Computed values

According to LAK + Landauer transport, W substituting for Cu at the (211) twin boundary in θ-CuAl2 (1.36 solute atoms per nm²) (remark: the same calculation in r2SCAN missed its lab check on pure metals' clean boundaries; may include another fault beside the boundary; may not be converged) has a ΔRA relative to the clean boundary of 0.134 fΩ m², an AR of 1.08 fΩ m², a mean electron reflection probability of 50.2 % and a Landauer conductance per unit area of 0.4643 ×10¹⁵ S/m².